First-principles data

1. AgCuIn2Se4 (space group I-42m): DFT-PBEsol shear modulus (Hill average) 18.20 GPa, Young's modulus (Hill average) 49.50 GPa, elastic constant C11 73.89 GPa, elastic constant C12 52.91 GPa, elastic constant C13 51.36 GPa, elastic constant C33 71.82 GPa
2. MgZrPtAg (space group F-43m, no. 216), Ta_Zr, 1 out of 8: DFT-r2SCAN lattice constant a 6.584 Å, mean distance from the doped site to its 8 nearest neighbours 2.756 Å, change in volume per atom -0.759 %
3. Sc4In3N7 (space group Imm2, no. 44), C_N (site 3 of 7), 1 out of 14: r2SCANh calculated widest gap near the Fermi level 1.343 eV, calculated gap between filled and empty levels 0.000 eV
4. Sc2AlN (space group P63/mmc, no. 194): HSEsol elastic constant C33 250.7 GPa, elastic constant C44 86.86 GPa, Poisson's ratio (Hill average) 0.202
5. Rb2Mn3S4 (space group C2/m, no. 12), V_Mn^{×} (site 1 of 2), 36-atom cell, μi = μi(pure element): SevenNet-l3i5 (machine-learned potential) (remark: not the ground state) formation energy 0.66 eV
6. RaB2PbO6 (space group R-3, no. 148), Si_B, 1 out of 8: r2SCAN+rVV10 net spin moment of the cell 1 μB, largest spin moment on one atom 0.162 μB
7. Ta2RuPt (space group C2/m): DFT-HSE06 calculated band gap 0.00 eV
8. Co2Ni3As2, slab cut parallel to the (010) plane, film thickness ~11 Å, plane indexed on the ordered lattice: N12 net magnetic moment 0.21 μB per atom
9. CaBi2RuO6 (space group R3): AM05 (remark: doubtful: the smearing may have much effect on the result) density of states within about 0.4 eV of the Fermi level 0.396 states/eV per atom, spin polarisation near the Fermi level -56.82 %, largest spin moment on one atom 1.260 μB
10. InAl3As2Sb2 (space group Cm): PBEsol+D3(BJ) mean electron effective mass 0.09 electron masses
11. Pd5Ag (space group Cmmm), (010) surface, 17.6 Å film: vdW-DF3-opt2 (remark: doubtful: it includes the strain energy of another functional's geometry) surface energy 1.95 J/m²
12. LuAlHF5 (space group I4mm): DFT-r2SCAN mean electron effective mass 2.53 electron masses
13. Bi2S2Se(010) surface (space group Immm, no. 71), 13.8 Å slab: DFT (LDA) (remark: doubtful: it includes the strain energy of another functional's geometry) surface energy 0.30 J/m²
14. ZrGa2 (space group Cmmm, no. 65): DFT-PBEsol density of states within about 0.4 eV of the Fermi level 0.355 states/eV per atom
15. Ti3V2C5 (space group C2/m), (010) surface, 6.3 Å film: r2SCAN+rVV10 calculated band gap 0.00 eV
16. WMo3Se4Te4 (space group Pmm2), In substituting for Mo (site 3 of 3), 1 in 6: DFT-r2SCAN (remark: doubtful: it includes the strain energy of another functional's geometry) substitution energy 3.58 eV